Simulation summary

compound; symmetry; functional; result
hexagonal CuGd2Sb2; P6_3/mmc, hexagonal; r²SCAN; net magnetization 0.0 μB per atom
orthorhombic PtSeS; P2_12_12_1, orthorhombic; r2SCAN+D4; V/N 22 A^3/atom
tetragonal YNaS4; P4/nbm, tetragonal; r²SCAN; ΔEf -1.4 eV/atom
monoclinic NiCuF5; C2, monoclinic; r2SCAN+U; V/N 11 A^3/atom